- LiMoO2 [I41/amd]: r2SCAN+U maximum local magnetic moment 1.66 Bohr magnetons, Js 0.00 T, ferromagnetic stabilization energy relative to the lowest competing magnetic order -235 meV per magnetic atom
- CaAgF4 [I4/mcm]: DFT-r2SCAN maximum local magnetic moment 0.58 Bohr magnetons, Js 0.00 T, ferromagnetic stabilization energy relative to the lowest competing magnetic order -4 meV per magnetic atom